oxygen atom occupying an interstitial hole at the Σ3 (111)[1-10] symmetric tilt CSL boundary in CsCl-structure IrAl (0.62 nm² per solute atom) was studied in DFT (r2SCAN) (remark: not checked against measurements), where its ground-state-site segregation energy from an interstitial site in bulk IrAl (negative if energetically favourable) equals -2.46 eV.